| Crystal | Symmetry | Case | Functional | Result |
|---|---|---|---|---|
| Rb₂ScAgBr₆ | Fm3̄m | under biaxial strain of +4.5% in the (111) plane | PBE | hole conductivity effective mass (directional harmonic mean) 0.770 m₀; E_strain 12.07 meV per atom; average in-plane stress (tensile positive) 1.205 GPa |
| InGa₂AlSb₄ | R3m | - | LAK | cell volume per atom 32.4 Å³ per atom |